DFT results

Formula  Symmetry  Case  Functional  Remark  Ionization energy [eV]  expt.
ordered PbS0.5Te0.5  #12  (001) face, 21.5 Å thick layer  PBEsol  -  4.1  -
cesium strontium bromide  #161  (11-20) face, 12.5 Å thick layer  HSEsol  -  7.4  -
ordered Cd0.6Hg0.2Zn0.2S  #160  (11-20) face, 8.1 Å thick layer  r²SCAN  -  6.2  -
Ca2MnBr6  -  sheet  r²SCAN  -  6.9  -
ordered Ga0.5Al0.5Cl2  #14  (001) face, 9.4 Å thick layer  vdW-DF3-opt2  -  7.3  -
SbSeO  #5  sheet, 3-layer slab  HSE06+D3(BJ)  -  5.5  -
ordered HfS1.5Se0.5  #164  sheet, 2-layer slab  rev-vdW-DF2  -  6.3  -
ZnNaKO2  #15  (001) face, 8.9 Å thick layer  HSE06  -  4.5  -
lithium iodide  #225  (110) face, 6.3 Å thick layer  PBEsol  -  5.5  LiI (Fm-3m): ionisation energy = 7.3 eV (photoemission threshold)
germanium phosphide  #160  sheet, 3-layer slab  HSE12  doubtful  5.5  -
FrAuSe  Cmcm  (100) surface, 10.9 Å film  HSE06  -  4.4  -
MgZn2Se2Te  Cm  (010) surface, 8.3 Å film  HSE06  -  6.3  -
CrTl2NaCl6  #164  (11-20) face, 13.8 Å thick layer  r²SCAN+rVV10  -  6.9  -
Sc2YN3  #11  (100) face, 5.6 Å thick layer  HISS  -  3.5  -
ZrF4  P21/c  (001) surface, 3.8 Å film  WC  -  10.1  -
MgSr2S3  #164  (10-10) face, 14.0 Å thick layer  HISS  -  5.2  -